Simulation summary

Formula & Case & Functional & Remark & Result \\
\hline
breaking of the Sc-O bond in a cluster model of Sc2O3, Sc(OH)2(H2O)-OSc(OH)2(H2O), on reaction with HF in the aqueous phase & 3 extra explicit H2O, [etchant] = 1 M, incoming ligand coordinates to the metal first & LC-ωPBE-D3(BJ)/SMD//B3LYP-D4 & this method missed its lab check; the change with temperature is unreliable; the metal has fewer neighbors than in many solids, so may react far more easily than its film; the metal may hold too few waters; ωB97M-V's barriers on metals are below measured ones; forms with a further bridge, which can be much lower, were left out & log10 of the Eyring rate constant per bond (s⁻¹) at 80 °C and 1 M etchant 4.9 \\
HF-adsorbed a-HfO2 (10.0 HF/nm², initially bare surface) & removal of one surface atom as H2O(g), 1.20 nm² supercell & rev-vdW-DF2//r2SCAN+rVV10 & not checked against measurements; a rebuilt layer, which a real surface needn't reach; an upper bound; one patch of a glass that a learned potential made & lowest-energy removal cost among the sites examined, any ligands taken off the surface 1.15 eV \\